Simulation summary

## ScTi<sub>2</sub>ZnAl<sub>6</sub> (space group Cmmm)
DFT (r2SCAN) results
density: 3.79 g/cm³
energy above competing phases: 16 meV/atom
cohesive energy: 4.10 eV/atom
states at Fermi level: 0.40 per eV per atom

## Hg<sub>3</sub>AsSe<sub>4</sub>I (space group P31c)
r2SCAN+D4 results
volume: 29.7 Å³/atom